U2N3 in P-3m1 by MS1 -> electronic DOS in a window of about ±0.2 eV centered on the Fermi energy 0.760 states/eV per atom, spin polarization near E_F 99.10 %, largest single-site spin moment (m_max) 1.526 μB
In2RhIr in Fm-3m, No. 225, (110) face, 11.3 Å film by GGA-PBEsol -> electronic DOS in a window of about ±0.2 eV centered on the Fermi energy 0.457 states/eV per atom
Zr4GeC2As in P-6m2, No. 187, (11-20) face, 5.0 Å film by HSE -> electronic DOS in a window of about ±0.2 eV centered on the Fermi energy 0.243 states/eV per atom
Fe2Pd8Au, (001) film, about 12 Å thick (on the ordered crystal's own axes), with Pt for the outermost Pd by HSE12s (remark: doubtful: the cells may be in different spin or electronic states, so their differences needn't come from the stated change) -> electronic DOS in a window of about ±0.2 eV centered on the Fermi energy 0.343 states/eV per atom, spin polarization near E_F -39.33 %, largest single-site spin moment (m_max) 4.029 μB
Al4Cu3Ir4Mo in C2, No. 5, (100) face, 4.1 Å film by vdW-DF -> electronic DOS in a window of about ±0.2 eV centered on the Fermi energy 0.768 states/eV per atom
plutonium monotelluride in Fm-3m, No. 225, (110) face, 10.9 Å film by LDA -> electronic DOS in a window of about ±0.2 eV centered on the Fermi energy 4.592 states/eV per atom, spin polarization near E_F 94.29 %, largest single-site spin moment (m_max) 5.319 μB
VCr2Mn3 in P4/mmm, (110) surface, 9.9 Å film by HSE -> electronic DOS in a window of about ±0.2 eV centered on the Fermi energy 0.569 states/eV per atom
MoTaS3Te in P2/m, No. 10, two-dimensional structure, 3 layers by r2SCAN+SOC -> electronic DOS in a window of about ±0.2 eV centered on the Fermi energy 0.457 states/eV per atom
Co3Al4 in R-3m, (0001) surface, 6.4 Å film by LDA -> electronic DOS in a window of about ±0.2 eV centered on the Fermi energy 0.625 states/eV per atom
Sr3Au2In7 in C2/m, (100) surface, 5.0 Å film by r²SCAN -> electronic DOS in a window of about ±0.2 eV centered on the Fermi energy 0.626 states/eV per atom
Au4Cu2Zn3 in C2/m, (001) surface, 17.7 Å film by BEEF-vdW -> electronic DOS in a window of about ±0.2 eV centered on the Fermi energy 0.287 states/eV per atom
Pd3Ta in Pmmn, No. 59, (001) face, 4.8 Å film by GGA-PBEsol (remark: doubtful) -> electronic DOS in a window of about ±0.2 eV centered on the Fermi energy 0.682 states/eV per atom